β-Ga₂O₃, diffusion of the Ge_{Ga}-v_{Ga} complex, q = -2 by RPA+ on HSE06's orbitals (remark: this method missed its lab check) → activation energy for migration along [0 1 0] 2.92 eV
karrooite (Ti₂MgO₅), Mgᵢ diffusion, ion charge: 2, path: the easiest by r2SCAN on a learned potential's paths → activation barrier for hopping 0.96 eV
GaN, Sbᵢ diffusion, q = -1 by RPA+ on HSE06's orbitals (remark: In r2SCAN a form with the displaced host atom further from the guest, or the host further rearranged, lies up to 0.3 eV below the lowest compact form; this method missed its lab check) → barrier height for (0 0 1) in-plane migration 2.04 eV
AlAs, Br migration by the interstitial mechanism, zinc-blende, charge +1 by CCSD(T) embedded in RPA+ (remark: not checked against measurements) → energy barrier for migration in three dimensions 1.23 eV
cubic antiperovskite BiCa₃N, vacancy-mediated calcium self-diffusion, ion charge: 2, path: the easiest by HSE06 on a learned potential's paths → activation barrier for hopping 0.90 eV
Si, C migration by the vacancy mechanism, diamond-cubic, on Si's site, paired with a vacancy of Si, charge 0, unpaired electrons: 2 by HSE (remark: If the spin changes on the way, to 0 unpaired electrons, the barrier in r2SCAN could be as low as 2.46 eV; If the spin changes on the way, to 0 unpaired electrons, the barrier in HSE06 could be as low as 2.37 eV; this method missed its lab check) → energy barrier for migration in three dimensions 2.49 eV
ZnO, diffusion of the In_{Zn}-v_{Zn} complex, q = -1 by r²SCAN → migration energy for two-dimensional diffusion in the (0 0 1) plane 1.16 eV, highest transition state energy for dopant hopping 0.65 eV, upper bound on the 3D migration barrier 1.21 eV
La2O3, Sc migration by the vacancy mechanism, hexagonal, on La's site, paired with a vacancy of La, charge -3 by RPA+ on HSE06's orbitals (remark: this method missed its lab check) → barrier height for (0 0 1) in-plane migration 1.95 eV